Calculated properties

When Al₅Ga₃N₈ [P4̄, tetragonal] (under biaxial strain of -3.6% in the (100) plane, other dimensions fixed) is calculated with DFT (PBE), the strain energy per atom is 40.39 meV atom⁻¹ and the direction-averaged in-plane stress σip (positive for tension) is -17.35 GPa.
When Co₃Ni₂Si₁₀ [C2/m, monoclinic] (uniaxially strained by +1% along [001]) is calculated with PET-OMat-S (machine-learned potential), the strain energy per atom is 0.631 meV atom⁻¹ and the tension-positive uniaxial stress is 1.568 GPa.
When alpha-trisilicon tetranitride (uniaxially strained by +0.8% along [112̄0]) is calculated with PET-MAD-S 1.6 (machine-learned potential), the strain energy per atom is 0.719 meV atom⁻¹ and the tension-positive uniaxial stress is 2.742 GPa.
We ran DFT (PBEsol) on As₅Ga₃In₃P [Pmm2, orthorhombic] (uniaxially strained by +1.5% along [001]) and found that its strain energy per atom is 1.087 meV atom⁻¹ and its tension-positive uniaxial stress is 0.969 GPa.
When Al₂Ge₃Li₂O₁₂Si [P1, triclinic] (uniaxially strained by +0.8% along [100]) is calculated with DFT (PBE), the strain energy per atom is 0.337 meV atom⁻¹ and the tension-positive uniaxial stress is 1.294 GPa.
We ran EAM (force field) on Fe₆NiPt [P4/mmm, tetragonal] (-1.5% strain along [100], no Poisson relaxation) and found that its strain energy per atom is 2.835 meV atom⁻¹ and its tension-positive uniaxial stress is -5.349 GPa.
We ran rigid-ion Morse (force field) on h-magnesium monoxide (ε_biax = -1.6% in the (112̄0) plane) and found that its strain energy per atom is 2.519 meV atom⁻¹ and its direction-averaged in-plane stress σip (positive for tension) is -2.218 GPa.
We ran PET-MAD-S 1.6 (machine-learned potential) on CN₂Nb₂Ta [P6̄m2, hexagonal] (ε_biax = +4.5% in the (0001) plane) and found that its strain energy per atom is 82.71 meV atom⁻¹ and its direction-averaged in-plane stress σip (positive for tension) is 24.76 GPa.
When Li₂NbO₆Ta [R3̄, rhombohedral] (ε_biax = +1.2% in the (0001) plane) is calculated with DFT (PBEsol), the strain energy per atom is 1.947 meV atom⁻¹ and the direction-averaged in-plane stress σip (positive for tension) is 2.857 GPa.
We ran DFT (PBEsol) on AlAs₃Ga₂ [P3m1, trigonal] (ε_biax = +2.4% in the (0001) plane) and found that its strain energy per atom is 12.34 meV atom⁻¹ and its direction-averaged in-plane stress σip (positive for tension) is 3.482 GPa.
We ran DFT (PBEsol) on Bi₃SbSe₃Te₃ [Cm, monoclinic] (under biaxial strain of +3% in the (001) plane, other dimensions fixed) and found that its strain energy per atom is 10.97 meV atom⁻¹ and its direction-averaged in-plane stress σip (positive for tension) is 1.772 GPa.
We ran Tersoff (force field) on GeSi₆ [R3m, rhombohedral] (under +1.5% shear between [112̄0] and [11̄00]) and found that its strain energy per atom is 0.833 meV atom⁻¹ and its shearing stress (τ) is 0.871 GPa.
When niobium(IV) oxide [C2/m, monoclinic] (under biaxial strain of +2.4% in the (100) plane, other dimensions fixed) is calculated with r2SCAN meta-GGA, the strain energy per atom is 16.77 meV atom⁻¹ and the direction-averaged in-plane stress σip (positive for tension) is 8.278 GPa.
We ran DFT (PBEsol) on Heusler Fe₂SnTi [Fm3̄m, cubic] (ε_biax = -0.5% in the (001) plane) and found that its strain energy per atom is 1.048 meV atom⁻¹ and its direction-averaged in-plane stress σip (positive for tension) is -1.997 GPa.
We ran GFN1-xTB (tight binding) on AlAs₄Ga₃ [Cm, monoclinic] (ε_biax = +1% in the (001) plane) and found that its strain energy per atom is 1.331 meV atom⁻¹ and its direction-averaged in-plane stress σip (positive for tension) is 0.891 GPa.
When TaNb3N4 [C2] (+0.75% shear strain between [100] and [001]) is calculated with MACE-MPA-0 (machine-learned potential), the strain energy per atom is 0.375 meV atom⁻¹ and the shearing stress (τ) is 1.476 GPa.
We ran GFN1-xTB (tight binding) on fluorite-type cobalt disilicide (ε_biax = -4.5% in the (001) plane) and found that its strain energy per atom is 23.45 meV atom⁻¹ and its direction-averaged in-plane stress σip (positive for tension) is -5.704 GPa.
When W3MoB8 [P3m1] (-1.6% uniaxial strain along [0001]) is calculated with MACE-MPA-0 (machine-learned potential), the strain energy per atom is 3.761 meV atom⁻¹ and the tension-positive uniaxial stress is -8.117 GPa.
When Al₅As₅In₂Sb₂ [R3m, rhombohedral] (ε_biax = +1% in the (0001) plane) is calculated with PET-OMat-S (machine-learned potential), the strain energy per atom is 1.971 meV atom⁻¹ and the direction-averaged in-plane stress σip (positive for tension) is 1.145 GPa.
When Bi₂Sb₂Se₃Te₃ [R3m, rhombohedral] (under biaxial strain of -3% in the (0001) plane, other dimensions fixed) is calculated with PBE+D3(BJ), the strain energy per atom is 19.48 meV atom⁻¹ and the direction-averaged in-plane stress σip (positive for tension) is -3.706 GPa.
We ran optB88-vdW on 2H-tungsten(IV) selenide (ε_biax = +2.4% in the (0001) plane) and found that its strain energy per atom is 15.54 meV atom⁻¹ and its direction-averaged in-plane stress σip (positive for tension) is 4.718 GPa.
We ran GFN1-xTB (tight binding) on SnGeSi6 [Pm] (+1.5% uniaxial strain along [010], other dimensions held) and found that its strain energy per atom is 2.130 meV atom⁻¹ and its tension-positive uniaxial stress is 1.894 GPa.
We ran MACE-MPA-0+D3(BJ) (machine-learned potential) on BiSb₃SeTe₅ [R3m, rhombohedral] (ε_biax = -2% in the (0001) plane) and found that its strain energy per atom is 4.476 meV atom⁻¹ and its direction-averaged in-plane stress σip (positive for tension) is -1.163 GPa.
We ran r2SCAN meta-GGA on In2GaAlS5O [Cm] (-3.6% uniaxial strain along [010], other dimensions held) and found that its strain energy per atom is 12.71 meV atom⁻¹ and its tension-positive uniaxial stress is -5.941 GPa.